[r2SCAN] ScRu2Al2 (P4/mbm): density of states at the Fermi level = 0.39 per eV per atom